Simulation summary

Al2Ga2N3As (space group Cm); AM05 (remark: doubtful: it includes the strain energy of another functional's geometry); energy of mixing from Ga4N3As and Al4N3As in the Cm structure -29.41 meV/atom